Task: estimate the DD-PBE0 on r2SCAN geometries result for an interstitial Sn atom in organosilicate glass (SiCOH) with CH3:Si = 1:1 (q = +2, EF = Eg/2 above the VBM, average of the lowest-energy sites of all cells) (remark: not checked against measurements; the glass is a bond-switching model).
Answer: solution energy (against a free Sn atom) 0.49 eV

Task: estimate the r2SCAN meta-GGA result for Sc on Ce's site in ceria (CeO2) [Fm-3m] (net spin 3 μB at charge +2 and 2 μB at charge +1) (remark: the same atoms are lower as another defect).
Answer: mass-weighted displacement ΔQ between the charge states (+2/+1) 2.78 amu^½ Å and largest displacement of an atom between the charge states (+2/+1) 0.34 Å